Task: estimate the HSE06-D3(BJ)//r2SCAN+rVV10 result for the reaction O-H* + WF6 → O-WF5* + HF (first ligand exchange) on amorphous InGaZnO4 with 6.9 OH per nm² (1.16 nm² cell) (remark: not checked against measurements; one patch of a glass that a learned potential made).
Answer: reaction energy for the lowest-energy site found, between separated reactants and separated products -1.14 eV

Task: estimate the PBEsol (partly with r2SCAN force constants) + T-matrix and Boltzmann transport result for boron-site copper in cubic BAs (defect charge -2, carrier-phonon scattering not included) (remark: the same calculation in r2SCAN missed its lab check on dopants that give free carriers).
Answer: concentration of defects at which the phonon thermal conductivity at 300 K falls by 10% 5.7e+17 per cm³ and concentration of defects at which the phonon thermal conductivity at 300 K falls by 50% 6.2e+18 per cm³